Simulation summary

## Rb2CuBr3 (Pnma, orthorhombic)
DFT (r2SCAN) results
lattice parameter a: 13.17 angstrom
lattice constant b: 4.399 angstrom
unit cell dimension c: 13.65 angstrom